We ran MS-PBEl on a 2D slab of MoSTe (Pmmn) (2 ML) and found that its electron affinity is 3.90 eV. When FeS4W3 (P-1) is calculated with HSE06 (remark: doubtful: it includes the strain energy of another functional's geometry), the E_f is -0.52 eV per atom. We ran PET-OMat-S (machine-learned potential) on a neutral missing aluminum atom (VAl) (next to 1 P and 3 Sb) in ordered AlP0.2Sb0.8 (I-4) (40-atom supercell, elemental reference states) and found that its formation energy is 2.74 eV. When ordered Hg0.5Zn0.5Te (Pmn21) is calculated with mBEEF (remark: doubtful: it includes the strain energy of another functional's geometry), the E_f is -0.38 eV per atom.